{"compound": "non-crystalline InGaZnO4", "system": "O atom (bonded to 1 In and 2 Ga; 2.93 Å from the defect) at interstitial H (charge +1; as a hydroxyl; nearest metals In at 2.3 Å, Ga at 2.4 Å, In at 2.5 Å, Ga at 2.6 Å and Ga at 2.9 Å)", "method": "r2SCAN", "remark": "such values missed their lab check; a learned potential made the glass", "¹⁷O quadrupole coupling constant (C_Q) [MHz]": 3.43, "EFG asymmetry parameter η": 0.64}